Simulation summary

compound; symmetry; system; functional; result
Mo1 N1; Pnma, #62; Br hopping between interstitial positions, at rest Br takes a site of N and pushes that atom out, at the highest saddle for diffusion in three dimensions, Br next to 6 N and 4 Mo, host N/Mo displaced off the lattice sites; r2SCAN; "vibrational energy ħω of Br in the fixed host (lower of two modes across the path) 32 meV; vibrational energy ħω of Br in the fixed host (higher of two modes across the path) 40 meV"
Al3 Sc1; Pm-3m, #221; one Br atom captured by the Al monovacancy, Br next to 4 Sc and 8 Al; r2SCAN; "vibrational energy ħω of Br in the fixed host (lowest of three modes) 7 meV; vibrational energy ħω of Br in the fixed host (middle of three modes) 12 meV; vibrational energy ħω of Br in the fixed host (highest of three modes) 12 meV"